## bare TiN(100), reaction [CH3O]* + Mo(PhEt)2 → [CH3O]Mo(PhEt)* + PhEt (Mo(PhEt)2 = bis(ethylbenzene)molybdenum) at a full inhibitor layer of trimethoxy(propyl)silane (bound by Si(nPr)(OMe)3 → SiC5H13O2* + CH3O*; 1.7 per nm²), less one molecule per cell,, 1.78 nm² cell, gas at 10 Pa
transition-state theory on rev-vdW-DF2//r²SCAN+rVV10 results
remark: not checked against measurements; from a constrained structure, not a true saddle; its electronic state is in doubt; with estimated vibrations
log10 of the net turnover frequency in s⁻¹ at 150 °C, neglecting competing reactions: -22.1
log10 of the net turnover frequency in s⁻¹ at 250 °C, neglecting competing reactions: -18.2
log10 of the net turnover frequency in s⁻¹ at 350 °C, neglecting competing reactions: -15.6

## Ru(0001) with 1 ML of H in fcc hollow sites, reaction HfCp(NMe2)3 → C11H22HfN3* + H* (by C-H scission; HfCp(NMe2)3 = (cyclopentadienyl)tris(dimethylamido)hafnium), lateral cell area 1.01 nm², under 10 Pa of gas
transition-state theory on r²SCAN+rVV10 results
remark: this method missed its lab check on sticking probabilities; a lower, reacted state exists; another reaction may be faster; assumes that the H is carried off
log10 of the net turnover frequency in s⁻¹ at 150 °C, neglecting competing reactions: -4.0
log10 of the net turnover frequency in s⁻¹ at 250 °C, neglecting competing reactions: -3.6
log10 of the net turnover frequency in s⁻¹ at 350 °C, neglecting competing reactions: -3.4
log10 of the net turnover frequency in s⁻¹ at 450 °C, neglecting competing reactions: -3.1

## a-Si3N4 with an areal density of 4.3 per nm² for NH2 and 4.3 per nm² for NH, reaction N-H* + Ru(dmpd)2 → N-Ru(dmpd)* + Hdmpd (Ru(dmpd)2 = bis(2,4-dimethylpentadienyl)ruthenium) at a full inhibitor layer of acetylacetone (enol) (bound by Hacac + NH2* → C5H7O2* + NH3; 3.4 per nm²), lateral cell area 1.16 nm², under 10 Pa of gas
transition-state theory on ωB97M-V//r²SCAN+rVV10 results
remark: not checked against measurements; from a constrained structure, not a true saddle; its edge-sharing tetrahedra may be unusually reactive; one patch of a glass that a learned potential made; the final products' energy is unknown; the slab has a lower form; with estimated vibrations
log10 of the net turnover frequency in s⁻¹ at 150 °C, neglecting competing reactions: -112.8
log10 of the net turnover frequency in s⁻¹ at 250 °C, neglecting competing reactions: -91.7
log10 of the net turnover frequency in s⁻¹ at 350 °C, neglecting competing reactions: -77.3

## bare molybdenum(110), reaction MoO2Cl2 → MoO2Cl* + Cl* at a full inhibitor layer of trimethylamine (bound by NMe3 → C3H8N* + ½ H2; 3.3 per nm²), lateral cell area 1.54 nm², under 10 Pa of gas
transition-state theory on rev-vdW-DF2//r²SCAN+rVV10 results
remark: not checked against measurements; the product can fall back, so it assumes a further step that takes 1 s; with estimated vibrations
log10 of the net turnover frequency in s⁻¹ at 250 °C, neglecting competing reactions: -4.8
log10 of the net turnover frequency in s⁻¹ at 400 °C, neglecting competing reactions: -3.8
log10 of the net turnover frequency in s⁻¹ at 550 °C, neglecting competing reactions: -3.1

## a-HfO2 with a surface OH coverage of 6.7 per nm², reaction O-H* + HfCp(NMe2)3 → O-Hf(C5H5)(NMe2)2* + HNMe2 (HfCp(NMe2)3 = (cyclopentadienyl)tris(dimethylamido)hafnium) at a full inhibitor layer of benzenethiol (bound by PhSH + OH* → C6H5S* + H2O; 4.2 per nm²), less one molecule per cell,, lateral cell area 1.19 nm², under 10 Pa of gas
transition-state theory on ωB97M-V//r²SCAN+rVV10 results
remark: not checked against measurements; a surface atom is drawn up, over an unknown barrier; from a constrained structure, not a true saddle; one patch of a glass that a learned potential made; the true top may be higher; with estimated vibrations
log10 of the net turnover frequency in s⁻¹ at 150 °C, neglecting competing reactions: -4.7
log10 of the net turnover frequency in s⁻¹ at 250 °C, neglecting competing reactions: -5.2
log10 of the net turnover frequency in s⁻¹ at 350 °C, neglecting competing reactions: -5.5

## Si0.5Ge0.5(100)-(2×1), with one Cl on each dimer atom, reaction SiH4 → SiH3* + H* (opening one of the surface's Si-Ge bonds), 1.22 nm² cell, gas at 10 Pa
transition-state theory on rev-vdW-DF2//r²SCAN+rVV10 results
remark: this method missed its lab check on sticking probabilities; one random arrangement of the alloy; the product can fall back, so it assumes a further step that takes 1 s; with estimated vibrations
log10 of the net turnover frequency in s⁻¹ at 150 °C, neglecting competing reactions: -19.3
log10 of the net turnover frequency in s⁻¹ at 250 °C, neglecting competing reactions: -16.6
log10 of the net turnover frequency in s⁻¹ at 350 °C, neglecting competing reactions: -15.9
log10 of the net turnover frequency in s⁻¹ at 450 °C, neglecting competing reactions: -15.3

## bare copper(111), reaction MoO2Cl2 → MoO2Cl* + Cl* at a full inhibitor layer of pyridine (bound by pyridine → C5H4N* + ½ H2; 4.7 per nm²), less one molecule per cell,, lateral cell area 1.48 nm², under 10 Pa of gas
transition-state theory on optB88-vdW//r²SCAN+rVV10 results
remark: not checked against measurements; the inhibitors move aside, over an unknown barrier; the product can fall back, so it assumes a further step that takes 1 s; with estimated vibrations
log10 of the net turnover frequency in s⁻¹ at 250 °C, neglecting competing reactions: 1.4
log10 of the net turnover frequency in s⁻¹ at 400 °C, neglecting competing reactions: -1.8
log10 of the net turnover frequency in s⁻¹ at 550 °C, neglecting competing reactions: -3.7

## methylated amorphous SiO2 with 2.8 Si-CH3/nm² and 1.4 OH/nm² (model of SiOCH), reaction O-H* + CoCp2 → O-Co(C5H5)* + CpH (CoCp2 = bis(cyclopentadienyl)cobalt) at a full inhibitor layer of bis(dimethylamino)dimethylsilane (bound by SiMe2(NMe2)2 + H* → SiC4H12N* + C2H7N; 0.7 per nm²), lateral cell area 1.45 nm², under 10 Pa of gas
transition-state theory on r²SCAN+rVV10 results
remark: not checked against measurements; from a constrained structure, not a true saddle; one patch of a glass that a learned potential made; the slab may have a lower form; with estimated vibrations
log10 of the net turnover frequency in s⁻¹ at 150 °C, neglecting competing reactions: -14.5
log10 of the net turnover frequency in s⁻¹ at 250 °C, neglecting competing reactions: -11.8
log10 of the net turnover frequency in s⁻¹ at 350 °C, neglecting competing reactions: -9.9